Relaxed structures from a DFT study of these cases:
- an O vacancy with added 2 F near the interface of Al2O3 on Ga-terminated GaAs(001)
- an O vacancy near the interface of Al2O3 on Ga-terminated GaAs(001)

They can include metastable forms and reference structures, such as a clean host or a free molecule. Learned potentials proposed many of the starting structures, and made any amorphous part.

A periodic cell (Al56As48F2Ga56H2O94), relaxed in r2SCAN:
258
Lattice="11.3358 0 0 0 11.3358 0 -0.0466 0.1965 31.2178" pbc="T T T"
Ga 8.672 8.693 0.174
Ga 2.598 8.824 0.242
Ga 8.168 2.746 0.287
O 1.715 4.068 0.264
Ga 5.793 5.524 0.347
Ga 0.145 11.255 0.306
Ga 5.277 0.481 0.5
Ga 2.871 2.903 0.981
As 9.823 4.304 1.384
As 1.273 7.164 1.474
As 7.07 7.28 1.495
As 4.111 10.069 1.71
As 9.9 10.074 1.731
As 1.343 1.336 1.906
As 6.965 1.469 1.893
As 4.362 4.454 1.953
Ga 8.469 5.755 2.907
Ga 11.232 2.979 2.967
Ga 2.697 5.858 3.031
Ga 5.62 8.625 2.996
Ga 11.304 8.553 3.036
Ga 8.46 0.057 3.19
Ga 2.79 0.025 3.289
Ga 5.703 2.989 3.323
As 1.329 4.363 4.429
As 9.856 7.147 4.425
As 4.17 7.248 4.443
As 9.856 1.585 4.485
As 7.006 9.977 4.518
As 4.203 1.531 4.594
As 7.139 4.459 4.552
As 1.324 9.943 4.569
Ga 11.264 0.126 5.884
Ga 2.74 2.971 5.909
Ga 8.485 2.979 5.942
Ga 5.598 5.833 5.869
Ga 11.273 5.768 5.869
Ga 2.793 8.599 5.946
Ga 8.452 8.558 5.882
Ga 5.631 0.104 5.95
As 1.341 1.53 7.321
As 7.046 1.555 7.32
As 4.191 4.397 7.282
As 9.883 4.384 7.345
As 1.357 7.174 7.307
As 7.012 7.205 7.33
As 4.194 10.037 7.342
As 9.854 10.027 7.281
Ga 2.77 0.116 8.735
Ga 8.461 0.12 8.701
Ga 11.273 2.95 8.738
Ga 5.6 2.976 8.701
Ga 2.789 5.795 8.717
Ga 8.431 5.781 8.735
Ga 5.619 8.643 8.746
Ga 11.286 8.622 8.695
As 4.2 1.547 10.112
As 9.852 1.525 10.142
As 1.366 4.38 10.104
As 4.184 7.233 10.141
As 9.852 7.229 10.111
As 1.362 10.012 10.148
As 7.046 10.075 10.128
As 7.003 4.375 10.152
Ga 11.277 0.101 11.536
Ga 5.642 0.163 11.533
Ga 2.761 2.955 11.491
Ga 5.604 5.841 11.55
Ga 11.29 5.814 11.489
Ga 8.452 8.653 11.53
Ga 8.404 2.922 11.551
Ga 2.785 8.621 11.606
As 1.375 1.525 12.901
As 4.129 4.409 12.875
As 9.877 4.374 12.853
As 6.996 1.547 13.038
As 1.332 7.173 12.992
As 7.029 7.283 12.954
As 9.854 10.047 12.977
As 4.262 10.08 12.953
Ga 11.246 2.93 14.248
Ga 8.498 5.814 14.228
Ga 2.888 0.219 14.315
Ga 5.522 3.084 14.322
Ga 2.696 5.67 14.396
Ga 5.638 8.694 14.449
Ga 11.294 8.652 14.383
Ga 8.417 11.396 14.435
As 6.974 4.566 15.603
As 9.843 1.585 15.714
As 4.14 7.171 15.67
As 1.49 10.103 15.671
As 4.175 1.69 15.809
As 1.29 4.151 15.801
As 9.823 7.194 15.766
As 7.083 10.041 16.01
Ga 8.192 2.964 16.877
Ga 0.16 0.323 16.954
Ga 11.301 5.775 17.063
Ga 5.7 6.039 17.137
Ga 2.852 8.633 17.087
Ga 5.8 0.486 17.161
Ga 8.303 8.282 17.384
Ga 2.526 2.609 17.472
O 7.031 1.784 17.829
F 1.883 5.855 17.902
F 0.803 8.123 17.873
O 6.682 7.47 17.999
O 1.337 1.285 18.102
H 5.062 5.083 18.169
O 8.588 3.787 18.444
O 10.901 10.791 18.45
O 4.636 0.166 18.495
O 3.784 8.687 18.586
O 10.957 5.328 18.806
O 9.508 8.372 18.812
O 2.983 3.711 18.941
Al 11.285 9.138 19.006
Al 1.414 4.846 19.33
Al 7.487 2.312 19.504
Al 9.936 3.918 19.599
Al 0.864 0.307 19.657
O 1.589 10.016 19.653
Al 6.232 7.68 19.759
O 0.364 3.384 19.939
Al 3.212 9.505 20.007
Al 5.076 0.489 20.101
O 9.168 2.159 20.114
Al 4.439 3.633 20.127
O 6.334 3.697 20.096
O 6.823 0.631 20.3
O 7.73 6.854 20.331
O 5.237 6.365 20.374
O 1.832 6.257 20.453
Al 9.236 7.744 20.538
O 6.124 9.267 20.57
O 11.108 8.417 20.677
O 4.356 1.987 20.773
Al 7.228 5.194 20.802
O 1.631 1.315 20.944
O 10.847 11.227 20.923
O 9.004 4.674 20.963
Al 3.577 6.483 21.035
O 3.961 10.812 21.092
O 3.613 8.289 21.232
O 3.579 4.61 21.299
O 8.746 9.288 21.338
Al 7.367 10.481 21.289
Al 9.748 1.167 21.375
Al 0.796 2.934 21.613
Al 0.521 6.644 21.598
Al 10.416 9.758 21.739
Al 3.138 1.249 21.854
O 0.276 4.772 22.024
O 10.011 6.862 22.068
Al 4.947 9.236 22.176
O 8.541 0.315 22.254
O 10.726 2.119 22.501
Al 9.878 5.063 22.543
O 6.81 5.227 22.538
O 2.245 2.809 22.795
O 6.399 10.352 22.868
Al 3.158 4.456 23.047
O 3.574 6.417 22.956
O 6.002 7.872 23.022
O 1.052 7.496 23.075
O 6.64 2.064 23.3
Al 5.447 6.17 23.339
O 3.945 0.775 23.4
O 10.795 9.614 23.44
O 8.902 3.816 23.478
Al 7.101 3.775 23.556
O 3.68 9.327 23.592
O 4.794 4.298 23.668
Al 7.641 0.376 23.79
Al 2.675 7.794 23.776
Al 10.665 7.512 23.926
Al 9.837 2.448 24.024
Al 7.085 8.896 24.05
O 1.481 0.69 24.231
O 10.571 5.751 24.16
Al 5.278 1.543 24.269
Al 3.079 10.836 24.444
O 8.244 10.172 24.528
Al 0.401 10.669 24.541
Al 1.578 2.577 24.594
O 2.163 4.405 24.585
O 8.819 7.786 24.69
O 8.782 1.364 24.881
O 11.187 3.05 24.971
O 5.306 6.267 25.095
O 1.769 9.716 25.109
O 6.424 0.485 25.245
O 6.811 4.177 25.237
O 4.646 2.603 25.509
Al 5.023 4.418 25.467
Al 10.871 4.734 25.502
O 2.363 7.157 25.494
Al 9.483 9.372 25.481
O 11.048 8.119 25.642
O 6.116 8.945 25.622
O 10.591 10.773 25.852
O 4.001 11.364 25.91
Al 2.285 5.428 26.04
Al 5.872 7.321 26.349
Al 1.367 8.432 26.263
O 2.026 2.261 26.375
O 9.407 5.077 26.44
Al 5.659 10.507 26.385
Al 7.796 1.15 26.455
Al 8.988 7.095 26.52
Al 3.693 1.683 26.607
O 3.79 4.844 26.712
Al 7.616 4.553 26.756
O 0.679 5.179 26.778
O 7.362 6.492 26.824
O 7.938 2.769 27.103
O 8.888 8.909 27.096
O 4.642 7.221 27.609
Al 10.54 11.069 27.58
O 6.688 11.475 27.64
O 9.081 0.669 27.849
Al 0.874 2.284 27.78
O 2.104 8.979 27.801
O 6.088 4.518 27.863
O 4.834 9.828 27.857
O 0.711 0.536 28.034
O 10.688 3.138 28.029
O 9.938 6.905 28.036
O 4.363 1.653 28.214
Al 10.381 5.159 28.165
Al 4.549 5.534 28.308
Al 3.77 8.519 28.418
Al 9.034 2.631 28.483
O 11.017 9.685 28.536
Al 9.66 8.542 28.777
Al 4.851 11.299 28.787
O 8.668 4.488 28.857
Al 1.435 10.339 28.927
O 1.882 2.835 29.119
O 3.098 5.366 29.204
Al 7.706 11.442 29.24
Al 6.987 4.863 29.347
O 3.037 11.28 29.308
Al 3.153 1.71 29.535
O 0.13 5.355 29.601
O 8.428 9.823 29.723
Al 1.736 4.568 29.807
O 5.741 6.071 29.76
O 8.296 1.827 29.926
O 3.569 8.471 30.104
O 6.022 11.438 30.107
H 10.798 0.957 30.386
O 9.798 7.723 30.494
O 1.189 10.133 30.715
O 6.888 4.217 30.974
O 3.957 1.978 31.057
Ga 10.879 6.266 31.152

A periodic cell (Al56As48F2Ga56H2O94), relaxed in r2SCAN:
258
Lattice="11.3358 0 0 0 11.3358 0 -0.0466 0.1965 31.2178" pbc="T T T"
Ga 8.668 8.708 0.182
Ga 2.579 8.823 0.239
Ga 8.165 2.755 0.279
O 1.737 4.092 0.279
Ga 0.137 11.253 0.33
Ga 5.797 5.514 0.352
Ga 5.272 0.474 0.501
Ga 2.876 2.906 0.995
As 9.837 4.286 1.386
As 1.284 7.143 1.478
As 7.091 7.258 1.503
As 4.126 10.042 1.704
As 9.918 10.046 1.756
As 1.365 1.318 1.918
As 6.986 1.443 1.881
As 4.391 4.427 1.973
Ga 8.492 5.723 2.922
Ga 11.249 2.952 2.984
Ga 2.719 5.829 3.04
Ga 5.639 8.595 3.003
Ga 11.329 8.517 3.057
Ga 8.477 0.03 3.203
Ga 5.732 2.947 3.337
Ga 2.816 11.329 3.297
As 1.369 4.318 4.443
As 9.895 7.095 4.446
As 9.891 1.537 4.5
As 4.21 7.199 4.453
As 7.04 9.93 4.53
As 4.245 1.477 4.613
As 7.18 4.405 4.567
As 1.369 9.893 4.584
Ga 11.307 0.07 5.901
Ga 2.783 2.916 5.93
Ga 11.32 5.713 5.896
Ga 5.641 5.776 5.885
Ga 8.492 8.504 5.902
Ga 5.674 0.045 5.978
Ga 8.527 2.921 5.966
Ga 2.843 8.541 5.964
As 1.397 1.457 7.34
As 7.108 1.479 7.348
As 4.252 4.326 7.304
As 1.428 7.101 7.333
As 7.069 7.129 7.35
As 9.914 9.955 7.301
As 9.947 4.305 7.367
As 4.255 9.956 7.369
Ga 5.663 2.897 8.728
Ga 0.028 8.552 8.717
Ga 8.528 11.374 8.734
Ga -0.002 2.864 8.773
Ga 2.857 5.71 8.756
Ga 8.498 5.699 8.754
Ga 5.682 8.554 8.781
Ga 2.828 11.368 8.756
As 4.279 1.44 10.128
As 1.454 4.264 10.14
As 9.954 7.125 10.114
As 9.931 1.422 10.188
As 7.09 4.276 10.178
As 4.259 7.138 10.19
As 1.432 9.937 10.189
As 7.136 9.966 10.157
Ga 2.839 2.81 11.532
Ga 0.046 5.708 11.511
Ga 8.582 8.546 11.54
Ga 8.481 2.813 11.595
Ga 5.699 5.731 11.584
Ga 2.855 8.535 11.649
Ga 0.022 11.348 11.616
Ga 5.722 11.386 11.551
As 4.239 4.248 12.883
As 9.987 4.248 12.876
As 7.181 7.166 12.947
As 1.477 1.4 13.012
As 1.399 7.08 13.02
As 9.964 9.91 13.046
As 4.347 9.992 12.991
As 7.083 1.401 13.073
Ga 0.019 2.855 14.335
Ga 2.808 5.558 14.339
Ga 8.64 5.7 14.255
Ga 5.584 2.89 14.368
Ga 5.826 8.627 14.394
Ga 0.036 8.503 14.511
Ga 8.505 11.247 14.487
Ga 2.975 11.39 14.458
As 7.141 4.333 15.546
As 4.433 6.969 15.463
As 9.991 1.399 15.755
As 1.377 4.195 15.832
As 1.696 9.817 15.845
As 9.896 7.022 15.871
As 4.184 1.623 15.952
As 7.154 9.904 16.085
Ga 8.319 2.765 16.875
Ga 0.354 0.168 16.988
Ga 5.801 5.719 17.014
Ga 3.193 8.118 17.096
Ga 5.808 0.334 17.207
Ga 0.248 5.861 17.256
Ga 2.458 2.773 17.543
F 2.159 6.519 17.466
Ga 8.262 8.001 17.463
O 7.02 1.712 17.862
H 4.991 4.758 17.934
O 6.62 7.154 17.953
F 0.417 7.967 17.959
O 1.377 1.322 18.162
O 8.706 3.666 18.415
O 11.096 10.682 18.53
O 4.231 8.436 18.586
O 4.661 11.205 18.641
O 11.263 5.072 18.884
O 2.829 3.904 18.979
O 9.26 8.068 18.959
Al 0.428 9.164 19.123
Al 7.492 2.421 19.481
O 1.987 10.06 19.476
Al 0.999 0.275 19.646
Al 5.781 7.625 19.552
Al 9.99 3.882 19.662
Al 3.758 9.752 19.732
O 6.351 3.799 20.043
Al 5.128 0.753 20.061
Al 4.338 4.077 20.079
Al 1.337 4.783 20.108
O 4.807 6.071 20.17
O 6.838 0.747 20.297
O 9.065 2.322 20.317
O 0.279 3.174 20.337
O 1.752 6.665 20.288
O 7.251 6.901 20.46
O 6.044 9.303 20.457
Al 8.788 7.738 20.596
O 4.328 2.237 20.672
O 11.284 8.684 20.733
Al 7.213 5.188 20.815
O 9.013 4.899 20.859
O 10.853 11.358 20.895
Al 3.363 6.712 21.007
O 1.797 1.06 21.06
O 3.757 8.458 21.09
O 4.16 11.013 21.133
Al 7.273 10.519 21.218
O 2.988 4.684 21.261
O 8.664 9.378 21.264
Al 9.676 1.202 21.419
Al 0.453 7.084 21.461
O 0.269 5.27 21.683
Al 10.322 9.865 21.679
Al 3.364 1.216 21.808
Al 0.836 2.359 21.758
O 9.851 7.123 22.045
O 8.492 0.302 22.248
Al 4.952 9.3 22.18
Al 9.938 5.265 22.41
O 6.69 5.208 22.52
O 10.701 1.951 22.67
O 6.382 10.369 22.845
O 2.097 2.848 22.9
O 3.463 6.586 22.891
Al 2.886 4.572 23.049
O 5.959 7.902 23.012
O 0.975 7.681 23.07
O 6.611 2.137 23.272
O 8.951 3.891 23.346
Al 5.326 6.215 23.305
O 3.936 0.873 23.441
O 10.679 9.724 23.408
Al 7.166 3.818 23.522
O 4.547 4.421 23.606
O 3.64 9.432 23.554
Al 7.593 0.393 23.774
Al 2.579 7.947 23.806
Al 10.583 7.632 23.871
O 10.577 5.836 24.048
Al 9.784 2.518 24.07
Al 7.059 8.911 24.054
O 1.445 0.735 24.302
Al 5.27 1.643 24.28
Al 3.026 10.919 24.446
Al 0.336 10.717 24.513
O 1.965 4.526 24.614
O 8.171 10.226 24.574
Al 1.497 2.633 24.664
O 8.742 7.845 24.676
O 8.705 1.427 24.868
O 11.114 3.126 25.02
O 1.713 9.724 25.04
O 5.24 6.317 25.062
O 6.363 0.542 25.228
O 6.744 4.227 25.17
Al 4.934 4.489 25.39
Al 10.855 4.853 25.439
O 4.594 2.682 25.501
O 2.302 7.229 25.501
Al 9.425 9.425 25.497
O 10.97 8.177 25.617
O 6.051 8.984 25.603
O 10.554 10.814 25.854
O 3.939 11.419 25.926
Al 2.216 5.518 26.075
Al 5.812 7.359 26.325
Al 1.287 8.494 26.257
Al 7.748 1.184 26.445
O 1.99 2.339 26.411
O 9.357 5.153 26.357
Al 5.606 10.55 26.367
Al 8.934 7.133 26.511
Al 3.661 1.747 26.613
Al 7.558 4.602 26.709
O 3.733 4.899 26.674
O 0.591 5.292 26.791
O 7.302 6.531 26.79
O 7.898 2.818 27.062
O 8.834 8.941 27.103
O 6.648 0.175 27.622
O 4.599 7.253 27.597
Al 10.504 11.109 27.582
O 9.039 0.707 27.826
Al 0.835 2.317 27.813
O 6.045 4.554 27.833
O 2.062 9.035 27.775
O 4.795 9.863 27.842
O 0.672 0.572 28.045
O 10.654 3.183 28.02
O 9.892 6.939 28.023
Al 10.375 5.204 28.132
O 4.332 1.697 28.218
Al 4.509 5.562 28.29
Al 3.725 8.557 28.394
Al 8.992 2.687 28.453
O 10.983 9.714 28.523
O 8.631 4.536 28.8
Al 9.625 8.571 28.777
Al 4.822 11.334 28.775
Al 1.404 10.37 28.931
O 1.846 2.852 29.151
O 3.036 5.394 29.151
Al 7.68 11.471 29.228
Al 6.951 4.881 29.32
O 3.008 11.31 29.302
Al 3.13 1.735 29.548
O 0.099 5.37 29.602
O 8.411 9.854 29.73
Al 1.709 4.592 29.821
O 5.689 6.063 29.761
O 8.27 1.864 29.896
O 3.522 8.49 30.074
O 6 11.459 30.089
H 10.767 0.961 30.424
O 9.787 7.744 30.488
O 1.17 10.137 30.713
O 6.896 4.231 30.95
O 3.954 1.98 31.062
Ga 10.857 6.281 31.155

A periodic cell (Al56As48F2Ga56H2O94), relaxed in r2SCAN:
258
Lattice="11.3358 0 0 0 11.3358 0 -0.0466 0.1965 31.2178" pbc="T T T"
Ga 8.666 8.707 0.18
Ga 2.581 8.822 0.239
Ga 8.163 2.754 0.277
O 1.734 4.092 0.277
Ga 5.795 5.513 0.347
Ga 0.136 11.252 0.329
Ga 5.271 0.474 0.498
Ga 2.873 2.905 0.992
As 9.833 4.285 1.384
As 1.28 7.143 1.476
As 7.086 7.257 1.5
As 4.123 10.043 1.704
As 9.915 10.046 1.754
As 1.361 1.318 1.918
As 6.982 1.444 1.88
As 4.386 4.427 1.969
Ga 8.485 5.723 2.919
Ga 11.242 2.95 2.982
Ga 2.713 5.827 3.037
Ga 5.633 8.592 3.001
Ga 11.322 8.516 3.055
Ga 8.47 0.028 3.2
Ga 5.725 2.946 3.334
Ga 2.809 11.327 3.296
As 1.36 4.317 4.441
As 9.886 7.094 4.444
As 9.883 1.536 4.499
As 4.201 7.198 4.452
As 7.032 9.929 4.528
As 4.237 1.476 4.611
As 7.171 4.404 4.566
As 1.36 9.892 4.582
Ga 11.296 0.068 5.899
Ga 2.772 2.913 5.927
Ga 11.308 5.71 5.893
Ga 5.63 5.773 5.883
Ga 8.482 8.502 5.899
Ga 5.663 0.041 5.974
Ga 8.517 2.919 5.963
Ga 2.831 8.538 5.963
As 1.385 1.455 7.34
As 7.095 1.478 7.345
As 4.239 4.324 7.302
As 1.414 7.099 7.331
As 7.056 7.127 7.348
As 9.901 9.953 7.299
As 9.935 4.303 7.366
As 4.243 9.954 7.367
Ga 5.648 2.893 8.725
Ga 0.011 8.549 8.715
Ga 8.512 11.371 8.731
Ga 11.319 2.861 8.772
Ga 2.84 5.706 8.753
Ga 8.483 5.696 8.751
Ga 5.666 8.55 8.779
Ga 2.815 11.365 8.755
As 4.261 1.441 10.128
As 1.437 4.262 10.141
As 9.936 7.124 10.114
As 9.915 1.419 10.187
As 7.073 4.273 10.173
As 4.238 7.134 10.186
As 1.417 9.932 10.185
As 7.117 9.965 10.154
Ga 2.821 2.81 11.537
Ga 0.027 5.706 11.511
Ga 8.56 8.544 11.537
Ga 5.699 11.383 11.548
Ga 8.461 2.81 11.592
Ga 5.675 5.723 11.576
Ga 2.832 8.527 11.649
Ga 0.011 11.345 11.611
As 4.22 4.249 12.889
As 9.967 4.247 12.875
As 7.148 7.164 12.938
As 1.461 1.396 13.014
As 1.381 7.067 13.029
As 9.953 9.902 13.036
As 4.318 9.989 12.986
As 7.058 1.4 13.068
Ga 8.592 5.686 14.237
Ga 0.003 2.854 14.332
Ga 5.552 2.879 14.374
Ga 2.804 5.562 14.359
Ga 5.778 8.607 14.385
Ga 0.021 8.501 14.511
Ga 8.505 11.259 14.46
Ga 2.946 11.373 14.468
As 7.107 4.331 15.546
As 4.375 7.004 15.513
As 9.974 1.402 15.746
As 1.378 4.167 15.839
As 9.871 6.987 15.858
As 1.658 9.815 15.864
As 4.157 1.606 15.959
As 7.129 9.921 16.039
Ga 8.32 2.781 16.869
Ga 0.319 0.158 16.999
Ga 5.769 5.724 17.008
Ga 5.82 0.351 17.198
Ga 0.251 5.83 17.243
Ga 3.123 8.162 17.172
Ga 8.185 8.017 17.355
F 2.124 6.534 17.487
Ga 2.409 2.715 17.584
O 7.038 1.715 17.853
H 4.986 4.761 17.945
F 0.331 7.936 17.923
O 6.64 7.144 17.95
O 1.297 1.286 18.192
O 8.718 3.67 18.412
O 10.983 10.634 18.492
O 4.284 8.432 18.581
O 4.729 11.204 18.634
O 11.256 5.086 18.887
O 9.215 8.218 18.948
O 2.824 3.88 18.98
Al 10.848 8.973 18.953
O 2.1 10.106 19.426
Al 7.514 2.417 19.476
Al 5.778 7.641 19.553
Al 10.004 3.879 19.666
Al 3.76 9.749 19.719
Al 1.02 11.429 19.652
O 6.361 3.78 20.04
Al 5.164 0.744 20.056
Al 4.34 4.047 20.078
Al 1.344 4.788 20.117
O 4.844 6.052 20.171
O 6.873 0.757 20.299
O 9.094 2.314 20.303
O 1.796 6.647 20.278
O 0.297 3.201 20.357
O 7.279 6.893 20.418
O 6.11 9.299 20.458
O 4.331 2.212 20.66
Al 8.765 7.75 20.665
O 11.18 8.649 20.659
Al 7.21 5.18 20.801
O 9.016 4.901 20.852
O 10.847 11.314 20.88
Al 3.398 6.699 21.002
O 1.792 1.006 21.069
O 3.825 8.434 21.075
O 4.231 10.992 21.145
Al 7.286 10.536 21.23
O 3.011 4.671 21.261
O 8.675 9.394 21.285
Al 9.695 1.187 21.404
Al 0.497 7.111 21.415
Al 0.858 2.325 21.74
O 0.258 5.321 21.656
Al 10.337 9.855 21.714
Al 3.376 1.163 21.782
O 9.803 7.13 22.084
Al 4.977 9.309 22.171
O 8.507 0.311 22.255
Al 9.943 5.277 22.404
O 6.703 5.213 22.511
O 10.717 1.929 22.658
O 2.088 2.852 22.894
O 3.477 6.585 22.886
O 6.402 10.374 22.856
Al 2.902 4.554 23.046
O 0.982 7.716 23.028
O 5.985 7.904 23.012
O 6.622 2.141 23.269
O 8.965 3.892 23.337
Al 5.338 6.219 23.304
O 3.941 0.874 23.431
O 10.695 9.727 23.426
Al 7.178 3.822 23.516
O 3.651 9.434 23.54
O 4.565 4.42 23.604
Al 7.606 0.395 23.78
Al 2.59 7.949 23.787
Al 10.591 7.624 23.869
O 10.606 5.832 24.044
Al 9.797 2.513 24.052
Al 7.072 8.914 24.063
O 1.457 0.737 24.308
Al 5.277 1.645 24.27
Al 3.039 10.92 24.439
Al 0.352 10.723 24.528
O 1.982 4.521 24.611
O 8.187 10.227 24.581
Al 1.504 2.633 24.655
O 8.753 7.843 24.688
O 8.717 1.432 24.867
O 11.12 3.123 25.011
O 1.729 9.725 25.038
O 5.251 6.319 25.061
O 6.373 0.546 25.226
O 6.756 4.232 25.165
Al 4.945 4.49 25.387
Al 10.861 4.847 25.437
O 4.604 2.682 25.497
O 2.306 7.227 25.481
Al 9.442 9.423 25.502
O 10.986 8.177 25.612
O 6.06 8.986 25.606
O 10.567 10.814 25.863
O 3.95 11.42 25.921
Al 2.225 5.516 26.065
Al 1.303 8.492 26.249
Al 5.819 7.361 26.326
Al 7.755 1.188 26.442
O 1.996 2.341 26.407
O 9.364 5.155 26.354
Al 5.613 10.553 26.366
Al 8.938 7.132 26.514
Al 3.667 1.749 26.607
Al 7.565 4.602 26.707
O 3.741 4.902 26.671
O 0.601 5.288 26.786
O 7.307 6.532 26.796
O 7.904 2.82 27.062
O 8.846 8.942 27.107
O 6.653 0.178 27.621
O 4.602 7.255 27.595
Al 10.509 11.111 27.589
O 9.044 0.709 27.828
Al 0.842 2.319 27.808
O 6.05 4.554 27.83
O 2.067 9.034 27.772
O 4.801 9.865 27.84
O 0.679 0.574 28.046
O 10.659 3.184 28.017
O 9.902 6.939 28.022
Al 10.382 5.204 28.129
O 4.335 1.697 28.214
Al 4.514 5.562 28.286
Al 3.731 8.559 28.393
Al 8.997 2.688 28.453
O 10.989 9.718 28.532
O 8.636 4.537 28.799
Al 9.633 8.57 28.779
Al 4.826 11.336 28.772
Al 1.41 10.37 28.93
O 1.85 2.854 29.149
O 3.046 5.39 29.155
Al 7.683 11.473 29.227
Al 6.956 4.882 29.317
O 3.013 11.309 29.3
Al 3.133 1.735 29.544
O 0.104 5.372 29.6
O 8.412 9.855 29.73
Al 1.714 4.593 29.82
O 5.695 6.066 29.756
O 8.273 1.865 29.895
O 3.523 8.489 30.073
O 6.003 11.461 30.088
H 10.767 0.959 30.422
O 9.786 7.742 30.488
O 1.175 10.14 30.714
O 6.894 4.229 30.946
O 3.952 1.979 31.061
Ga 10.858 6.279 31.153
